monoclinic ordered In0.75Sc0.25N [Pm, No. 6]
functional: r2SCAN
mean distance from the Sc site to its 4 nearest neighbours: 2.111 Å